Simulation summary

An isolated sheet of germanium selenide (-2% biaxial strain in its plane) was studied in HSEsol (remark: doubtful: the k-points may have missed a band edge, or a crossing of bands), where its theoretical smallest direct gap equals 1.125 eV.